First-principles data

Task: estimate the r2SCANh result for Yb2YF7 [C2/c, No. 15].
Answer: calculated min. direct gap 1.93 eV, ρ 7.53 g cm⁻³ and formation energy with respect to competing phases 21 meV/atom

Q: What does r²SCAN give for ThFe2Si2C [P4/mmm, No. 123]?
A: The enthalpy of formation is -0.33 eV/atom.

Q: What does r2SCAN+rVV10 give for TlYTe2 [P63/mmc, No. 194]?
A: The net magnetization is 0.00 μB per atom.

Q: What does PBE give for CsSbF6 [R-3, No. 148]?
A: The ρ is 3.71 g cm⁻³ and the cohesive energy (E_coh) is 3.86 eV/atom.